Formula; Method; Remark; Activation energy relative to the separately adsorbed reactants [eV]
elementary step N2H4* + O* → NH2NH* + OH* on Ru(0001); r2SCAN+rVV10//rev-vdW-DF2; the same calculation in rev-vdW-DF2 missed its lab check; 0.66
the reaction CH2CH2I* + O* → CH2ICH* + OH* on Mo(110); r2SCAN+rVV10//rev-vdW-DF2; "the same calculation in rev-vdW-DF2 missed its lab check; only an estimate, as no saddle converged; a reactant or product has no intact minimum"; 0.64